- reaction ScCp2Cl* → ScCpCl* + (Cp)* on Al/Sc-terminated Al3Sc(111) precovered with 10.3 Sc per nm², surface cell area 2.03 nm²: harmonic transition-state theory on r2SCAN+rVV10//rev-vdW-DF2 (remark: the same calculation in rev-vdW-DF2 missed its lab check on clean surfaces' barriers; may include the slab's own magnetism; the program warned about an electronic state; DFT didn't follow the whole path; may be too fast, as any rise to the separated fragments isn't counted) log10 of the reactive sticking coefficient at 300 °C 0.0
- hydroxylated m-HfO2(-111) with 2.3 terminal OH, 2.3 bridging OH and 2.3 H2O per nm², reaction O-H* + Hf(NEtMe)4 → O-Hf(NEtMe)3* + HNEtMe (first ligand exchange), 1.31 nm² supercell: r2SCAN+rVV10 (remark: charges from the smooth valence density) Bader partial charge q of the H reaction center in the transition state 0.60 e, Bader partial charge q of the Hf reaction center in the transition state 2.43 e, Bader partial charge q of the N reaction center in the transition state -1.27 e
- GaAlAs2 (P-4m2) with a substitutional Be concentration of 6.8×10²⁰/cm³ (6.25% of Ga lattice sites), periodically doped ordered alloy, neutral impurities, r2SCAN cell parameters from before doping, excluding SOC: TASK on r2SCAN geometries (remark: not checked against measurements) E_VBM − E_F 0.185 eV, conduction band minimum relative to the Fermi level 2.194 eV
- the second intermediate in the aqueous cleavage of the Si-Si bond of SiH3-SiH3 (a cluster model of silicon) by OH⁻, 6 further explicit waters, etchant at 1 mol/L, associative path; at this point: with the bond broken and a new group on the center: ωB97M-V/SMD//B3LYP-D4 intrinsic atomic orbital partial charge on the central silicon atom 1.01 e, intrinsic atomic orbital (IAO) charge of the departing silicon -0.23 e, WBI(Si–O, new bond) 0.75
- In2O3 in the amorphous state, O atom (bonded to 4 In at 2.10 to 2.45 Å), defect-free, melt-quenched sample 5: r2SCAN meta-GGA (remark: such values missed their lab check; a learned potential made the glass) ¹⁷O NMR quadrupolar coupling parameter C_Q -3.54 MHz, asymmetry parameter of the nuclear quadrupole interaction 0.58
- MgO (space group Fm-3m), Rh_Mg, total spin moment of 1 μB in the +2 charge state and 0 μB in the +1 charge state: DD-r2SCAN (remark: such values missed their lab check) full width at half maximum of the emission band at 0 K for electron capture at charge +2 0.72 eV
- hexagonal La2O3, Si_La–Zr_La complex, in the q = +2 charge state: r2SCAN meta-GGA (remark: such values missed their lab check, which had only other elements) initial-state La 3d BE shift vs. the perfect crystal (avg. of 2 atoms, 3.2 Å from defect center) 0.46 eV, initial-state La 3d core-level shift ΔE_B with respect to the perfect crystal for the atom at 4.9 Å from the defect centre 0.48 eV, initial-state La 3d core-level shift ΔE_B with respect to the perfect crystal for the atom at 5.1 Å from the defect centre -0.03 eV
- amorphous InZnO_x (In/Zn = 2/1), In atom (bonded to 5 O; 2.91 Å from the defect) at interstitial H (charge +1; as a hydroxyl; nearest metals In at 2.7 Å, In at 2.8 Å, Zn at 2.8 Å, In at 2.9 Å and In at 3.1 Å): HSE06 on r2SCAN geometries (remark: such values missed their lab check, which had only other elements; a learned potential made the glass) ¹¹⁵In quadrupole coupling C_Q (eQV_zz/h) 207 MHz